Calculated properties

## amorphous InGaZnO4, O atom (bonded to 1 In and 3 Zn; 3.28 Å from the defect) at an O vacancy (charge 0; the missing O was bonded to 1 In and 3 Zn; nearest metals In at 1.6 Å, Zn at 1.8 Å, Zn at 2.2 Å, Zn at 2.6 Å and In at 3.2 Å)
r2SCAN results
remark: such values missed their lab check; a learned potential made the glass
¹⁷O quadrupole coupling C_Q (eQV_zz/h): -2.71 MHz
EFG asymmetry parameter η: 0.39